Simulation summary

Task: estimate the DFT-r2SCAN result for Au_Si in zinc-blende GeSi (F-43m, no. 216) (ordered model, q = -1) (remark: rough, as its electronic state depends on the k-points; sensitive to a small gap between the defect's levels).
Answer: Au–Ge bond-stretching force constant (3 nearest Ge neighbours) 6.9 eV/Å² and spring constant along the line from gold to the 4th closest germanium atom 6.0 eV/Å²

Q: What does transition-state theory on r2SCAN+rVV10 give for the reaction O-H* + (O)2InMe* → (O)3In* + CH4 (later ligand exchange; following O-H* + InMe3 → O-InMe2* + CH4 and then O-H* + O-InMe2* → (O)2InMe* + CH4; the grafted In is bonded to two O of the surface) on amorphous SiO2 with 4.1 OH per nm² (1.45 nm² cell) (remark: this method missed its lab check on barriers; may be largely strain; one patch of a glass that a learned potential made)?
A: The log10 of the rate coefficient in s⁻¹ for crossing the barrier from the path's starting point at 100 °C is -4.3, the log10 of the rate coefficient in s⁻¹ for crossing the barrier from the path's starting point at 200 °C is -0.8, the log10 of the rate coefficient in s⁻¹ for crossing the barrier from the path's starting point at 300 °C is 1.5 and the log10 of the rate coefficient in s⁻¹ for crossing the barrier from the path's starting point at 400 °C is 3.1.

Task: estimate the DFT-r2SCAN result for Cl on O's site in amorphous In-Ga-Zn oxide (In:Ga:Zn = 1:4:1) (charge -1, as a chloride ion, with two electrons trapped near it, with Cl bonded to Zn at 2.34 Å, Zn at 2.45 Å, In at 2.59 Å) (remark: a learned potential made the glass; in a larger cell the conduction band may take its electrons).
Answer: maximum harmonic wavenumber ν̃_max of the defect atoms, host held fixed 269 cm⁻¹ and net charge on that Cl (Bader partitioning) -0.68 e

Q: What does DFT-PBEsol give for Ni at the Σ5 (310)[001] symmetric tilt grain boundary in fcc Rh (substituting for Rh, 1.09 solute atoms per nm²) (remark: the functionals differ on the solute's moment)?
A: The local magnetic moment on the Ni solute is 0.00 μ_B.

Task: estimate the HSE06 on r2SCAN geometries result for a Ga atom (bonded to 4 O at 1.83 to 1.90 Å) (the lower in coupling of 2 such) in amorphous In-Ga-Zn oxide (In:Ga:Zn = 4:2:3) (defect-free, quenched sample 3) (remark: such values missed their lab check; a learned potential made the glass; the sign means little, as η is near 1).
Answer: ⁷¹Ga quadrupolar coupling constant C_Q -8.8 MHz

Task: estimate the r2SCAN+rVV10 result for tetragonal (P42/nmc) Hf0.5Zr0.5O2 with Ga on 6.25% of the cation sites and F on 3.12% of the anion sites (stress-free, one quasi-random Hf15Zr15Ga2O62F2 cell).
Answer: volume per cation site 33.35 Å3

Task: estimate the r2SCAN+rVV10 result for the reaction SiCl4(g) → SiCl3* + Cl* (dissociative adsorption) at two neighbouring atoms of a step's edge (bare C and bare C) on 4H-SiC(0001) with single-bilayer steps and hydrogen passivation everywhere but the reaction site (2.62 nm² surface cell).
Answer: zero-point vibrational energy (ZPVE) correction to the barrier height, measured from the adsorbed state 0.01 eV, zero-point energy correction to the transition-state energy relative to the separated reactants 0.02 eV, change in the pre-reaction adsorption energy on including ZPE 0.01 eV and ΔZPE of reaction (separated reactants → product) 0.05 eV

Q: What does r2SCAN molecular dynamics give for one impact of a neutral 8 eV He atom on clean (100)-oriented tungsten surface (θ = 0° from the surface normal, impact parameter b = 1.27 Å (W, top layer) and 1.01 Å (W, depth 1.5 Å), T_slab = 0 K, depth = 0 at the topmost host atom, negative above) (remark: one trajectory, not a mean)?
A: The projectile kinetic energy E_k at time 0.7 fs is 7.96 eV, the projectile kinetic energy E_k at time 4 fs is 7.84 eV, the projectile kinetic energy E_k at time 7.4 fs is 7.55 eV, the projectile kinetic energy E_k at time 10.8 fs is 6.77 eV, the projectile kinetic energy E_k at time 14.7 fs is 4.08 eV and the projectile kinetic energy E_k at time 15.6 fs is 3.59 eV.

Task: estimate the rev-vdW-DF2 result for Co(0001) with adsorbed CH3CH2CH2CH (remark: this method missed its lab check).
Answer: formation energy w.r.t. CH4(g) + H2(g) 2.46 eV

Q: What does HSE06 on r2SCAN+rVV10 geometries give for rock salt AlN with Mg on 8.33% of the cation sites and Zr on 8.33% of the cation sites (stress-free, one quasi-random Al40Mg4Zr4N48 cell) (remark: not checked against measurements)?
A: The valence-band-edge shift from the wurtzite phase, referenced to the anions is 0.49 eV and the conduction-band offset relative to the wurtzite phase, aligned at the anions is -0.20 eV.

Task: estimate the r2SCAN+rVV10 result for W_i in 1T-hafnium disulfide (P-3m1, no. 164) (remark: a lower state may be missing; the spin is unsure).
Answer: unpaired-spin count for q = +4 2, unpaired-spin count for q = +3 3, unpaired-spin count for q = +2 2 and unpaired-spin count for q = +1 1

Task: estimate the scalar-relativistic LDA result for the isolated neutral K–Ga diatomic system (lowest state found, referenced to the free atoms) (remark: not checked against measurements).
Answer: interatomic potential energy U(r) at r = 0.2 Å 10922.9 eV, interatomic potential energy U(r) at r = 0.25 Å 6678.4 eV, interatomic potential energy U(r) at r = 0.3 Å 4303.0 eV, interatomic potential energy U(r) at r = 0.35 Å 2921.3 eV, interatomic potential energy U(r) at r = 0.4 Å 2078.8 eV and interatomic potential energy U(r) at r = 0.45 Å 1528.0 eV